Simulation summary

- Li3As [P6/mmm, hexagonal]: PET-OMAD-S+D3(BJ) (machine-learned potential) C44 1.48 GPa, ν_VRH 0.296
- ordered Ge0.1Si0.9 [I-4m2, tetragonal]: MACE-MPA-0 (machine-learned potential) C44 64.27 GPa
- InY3Al2N6 [P3m1, trigonal]: SevenNet-0 (machine-learned potential) C44 35.75 GPa, ν_VRH 0.364, longitudinal sound speed in the polycrystalline material 6.108 km s⁻¹, isotropic aggregate V_S 2.823 km s⁻¹, Debye temperature derived from elastic moduli 377.9 K
- ZrCoNiSi2 [I-4m2, tetragonal]: PET-OMat-S (machine-learned potential) C44 94.46 GPa
- BaGa2 [P4/nmm]: PET-OMAD-S (machine-learned potential) C44 13.35 GPa
- Rb4PtPdC4 [P-3m1, trigonal]: PET-OMat-S (machine-learned potential) C44 5.03 GPa
- NiCuAl [I4mm]: PET-OMat-S (machine-learned potential) C44 103.4 GPa, ν_VRH 0.377
- Nb3V3As2 [R32, rhombohedral]: DFT (PBE) C44 98.53 GPa, ν_VRH 0.291, longitudinal sound speed in the polycrystalline material 6.160 km s⁻¹, isotropic aggregate V_S 3.343 km s⁻¹, Debye temperature derived from elastic moduli 447.1 K
- Ti2HfCN2 [P-3m1, trigonal]: PET-OMat-S (machine-learned potential) C44 172.2 GPa, ν_VRH 0.227, longitudinal sound speed in the polycrystalline material 7.542 km s⁻¹, isotropic aggregate V_S 4.481 km s⁻¹, Debye temperature derived from elastic moduli 672.6 K
- Cd5ZnS3Se3 [P3m1, trigonal]: Stillinger-Weber (force field) C44 31.91 GPa, ν_VRH 0.265, longitudinal sound speed in the polycrystalline material 4.577 km s⁻¹, isotropic aggregate V_S 2.587 km s⁻¹, Debye temperature derived from elastic moduli 292.2 K
- FePtNi3 [I4mm, tetragonal]: PET-OMat-S (machine-learned potential) C44 108.9 GPa
- RuNi3Si8 [P4/mmm]: MACE-MPA-0 (machine-learned potential) C44 58.77 GPa